First-principles data

[GGA-PBEsol] ZrInF5 [Imm2] (remark: without LO-TO splitting): top optical phonon = 578 cm-1
[GGA-PBEsol] AuNa2Cl [Fm-3m]: lowest optical phonon at the zone centre (negative if imaginary) = 73.41 cm⁻¹, mean electronic relative permittivity = 5.134, long-wavelength refractive index (mean over directions) = 2.266, birefringence (extraordinary less ordinary index) = 0.000
[SOGGA11-X] Be3HgS3Se [R3m]: computed smallest direct gap = 2.952 eV
[HSE] HfMo3 [P4/mmm]: computed band gap = 0.00 eV
[DFT-LDA] VNb2Hf2N5 [P3m1] (remark: doubtful: it includes the strain energy of another functional's geometry): energy of formation = -1.82 eV/atom
[DFT-LDA] ReW2S5Te [Cm]: volume = 18.4 Å³/atom
[TM] Sn2PdLaSi [I4mm]: density of states within about 0.2 eV of the Fermi level = 0.287 states/eV per atom
[PET-MAD-S 1.6 (machine-learned potential)] Pb2SiGeC2 [P3m1]: volume = 19.2 Å³/atom
[r²SCAN] Cd5SeTe4 [R3m], -3% biaxial strain in the (0001) plane, other dimensions held: energy relative to the unstrained cell = 19.64 meV/atom, mean in-plane stress, positive in tension = -3.298 GPa
[GGA-PBEsol] AlNiLa [P-62m]: energy of formation = -0.50 eV/atom
[r²SCAN] AlAgO2 [Pna2_1], +3.6% shear strain between [001] and [010]: static permittivity = 8.9
[WC] RuPt4 [I4/m]: density of states within about 0.2 eV of the Fermi level = 1.363 states/eV per atom
[GGA-PBEsol] SnCdCu2Se2Te2 [Fmm2]: lowest optical phonon at the zone centre (negative if imaginary) = 42.06 cm⁻¹, mean lattice thermal conductivity at 300 K = 4.246 W/(m K), mean lattice thermal conductivity at 300 K with a single isotope of each element = 4.292 W/(m K)
[MACE-MPA-0 (machine-learned potential)] Bi2Ag2SeTe3 [C2/m]: energy of formation = -0.18 eV/atom
[HSE] rocksaline MoMgN2, -1.5% biaxial strain in the (10-10) plane: computed band gap = 1.23 eV
[AK13] GaIn5Sb5As [P3m1]: computed band gap = 0.00 eV
[r²SCAN+rVV10] Ta3Si [I4/mmm]: density of states within about 0.2 eV of the Fermi level = 0.876 states/eV per atom
[GGA-PBEsol] Al2Ga2Mg [I4/mmm]: volume = 18.6 Å³/atom
[vdW-DF3-opt1] GaZr4N2S [P-6m2]: computed band gap = 0.00 eV
[HSE] cubic In2Ge2O7: computed band gap = 3.15 eV; vs measured: In2Ge2O7 (C2/m): band gap 4.43 eV
[PET-OMAD-S (machine-learned potential)] CuAgYSi2 [I-4m2]: shear modulus (Hill average) = 57.74 GPa, Young's modulus (Hill average) = 147.5 GPa, elastic constant C11 = 176.3 GPa, elastic constant C12 = 62.19 GPa, elastic constant C13 = 82.06 GPa, elastic constant C33 = 190.6 GPa
[GGA-PBEsol] B2NP [P3m1], +3% biaxial strain in the (10-10) plane, other dimensions held: energy relative to the unstrained cell = 27.94 meV/atom, mean in-plane stress, positive in tension = 16.24 GPa
[HISS] MgBaSi3 [I-4m2]: lowest optical phonon at the zone centre (negative if imaginary) = 119.2 cm⁻¹
[GGA-PBEsol] GaSbO4 [C2/m]: static permittivity = 13.3